When GeTiO4 (#65) is calculated with r2SCAN0, the calculated minimum direct band gap is 3.852 eV. When germanium disulfide-II ((110) in-plane biaxial strain of -1.5%) is calculated with PBE+D3(BJ), the calculated minimum direct band gap is 2.519 eV. When InAlO3 (#161) is calculated with HSE06@PBE, the calculated minimum direct band gap is 4.278 eV. When ordered Ga0.8Al0.2As (#160) is calculated with PBE, the calculated minimum direct band gap is 0.359 eV. When Ga0.8Al0.2As (alloy, F-43m) is measured, the band gap is 1.7 eV (film, host layers of quantum well solar cell). When ordered Ba0.5Sr0.5Zr0.5Ti0.5O3 (#47) is calculated with WC, the calculated minimum direct band gap is 2.353 eV. When Ti2Pb3SiO9 (#123) is calculated with PBE0, the calculated minimum direct band gap is 2.996 eV. We ran vdW-DF-C09 on Sn2PbBaO6 (#38) ((001) in-plane biaxial strain of -1.6%) and found that its calculated minimum direct band gap is 1.256 eV. We ran PBE0 on PbYPI2 (#187) and found that its calculated minimum direct band gap is 1.993 eV.